1. NbMo2TiN4 (#10): rev-vdW-DF2 DOS near E_F (about ±0.4 eV) 0.334 states/eV per atom
2. HgTl2C2 (#164), Au substitutional on Hg, 14.3% Au: DFT (LDA) DOS near E_F (about ±0.4 eV) 0.473 states/eV per atom